Calculated properties

Q: What does r2SCAN shifted to the HSE06 gap give for Na₄BeAlSi₄O₁₂Cl in I4̄?
A: The refractive index at 589 nm (across c) is 1.50 and the refractive index at 589 nm (along c) is 1.51.
When it is measured, the refractive index is 1.496 (tugtupite, at 589 nm, in the basal plane) and the refractive index is 1.502 (tugtupite, at 589 nm, along c).

Task: estimate the r2SCAN+rVV10 shifted to the HSE06 gap result for KScBr₄ in C2/c.
Answer: refractive index at 589 nm (at 59° from a) 1.83, refractive index at 589 nm (along b) 1.90 and refractive index at 589 nm (at 25° from c) 1.92

Task: estimate the r2SCAN+rVV10 shifted to the HSE06 gap result for Cu2IBr3 in Pm.
Answer: refractive index at 589 nm (at 6° from b) 3.32, refractive index at 589 nm (at 6° from a) 1.91 and refractive index at 589 nm (perpendicular to the ab plane) 2.01

Q: What does r2SCAN shifted to the HSE06 gap+SOC give for Sr₂PaScAs₄ in P2/m?
A: The refractive index at 589 nm (at 43° from c) is 3.27, the refractive index at 589 nm (at 24° from a) is 3.75 and the refractive index at 589 nm (along b) is 3.82.

Q: What does r2SCAN+rVV10 shifted to the HSE06 gap give for LiCuGa₂Te₄ in I4̄?
A: The refractive index at 589 nm (across c) is 3.50 and the refractive index at 589 nm (along c) is 3.45.

Q: What does r2SCAN+rVV10 shifted to the HSE06 gap give for HgCd₃Se₄ in Pmn2₁?
A: The refractive index at 589 nm (along a) is 2.73, the refractive index at 589 nm (along b) is 2.72 and the refractive index at 589 nm (along c) is 2.75.

Q: What does r2SCAN+U+rVV10 shifted to the HSE06 gap give for FeH₂Br₅ in P2₁/m?
A: The refractive index at 589 nm (at 14° from a) is 1.89, the refractive index at 589 nm (at 28° from c) is 1.96 and the refractive index at 589 nm (along b) is 2.08.

Q: What does r2SCAN+rVV10 shifted to the HSE06 gap give for KInNbCl₆ in P3̄1c?
A: The refractive index at 589 nm (across c) is 1.89 and the refractive index at 589 nm (along c) is 1.86.

Task: estimate the r2SCAN+U shifted to the HSE06 gap result for Li₃CoGa₃O₈ in R3̄m.
Answer: refractive index at 589 nm (across c) 2.17 and refractive index at 589 nm (along c) 1.98

Q: What does r2SCAN shifted to the HSE06 gap+SOC give for PbN₂I₂ in C2/m?
A: The refractive index at 589 nm (along c) is 2.33, the refractive index at 589 nm (along b) is 2.55 and the refractive index at 589 nm (along a) is 2.58.

Task: estimate the r2SCAN shifted to the HSE06 gap result for NaErO2 in R-3m.
Answer: refractive index at 589 nm (across c) 1.86 and refractive index at 589 nm (along c) 1.77

Task: estimate the r2SCAN shifted to the HSE06 gap result for Hf7TiO16 in P1.
Answer: refractive index at 589 nm (nearly perpendicular to the ab plane) 2.14, refractive index at 589 nm (at 39° from b) 2.16 and refractive index at 589 nm (at 40° from a) 2.21

Q: What does r2SCAN+U shifted to the HSE06 gap give for LiCeSn₂Br₈ in P2/m?
A: The refractive index at 589 nm (at 9° from a) is 2.05, the refractive index at 589 nm (along b) is 2.05 and the refractive index at 589 nm (nearly perpendicular to the ab plane) is 2.07.

Task: estimate the r2SCAN shifted to the HSE06 gap result for SrCuScSeS₂ in Cmcm.
Answer: refractive index at 589 nm (along a) 2.84, refractive index at 589 nm (along b) 2.68 and refractive index at 589 nm (along c) 2.95

Q: What does r2SCAN shifted to the HSE06 gap give for KCu(CO3)2 in R-3?
A: The refractive index at 589 nm (across c) is 4.78 and the refractive index at 589 nm (along c) is 2.63.

Q: What does r2SCAN shifted to the HSE06 gap give for Ag₂GeS₃ in P2₁/c?
A: The refractive index at 589 nm (at 6° from c) is 2.64, the refractive index at 589 nm (along b) is 2.72 and the refractive index at 589 nm (nearly perpendicular to the bc plane) is 2.74.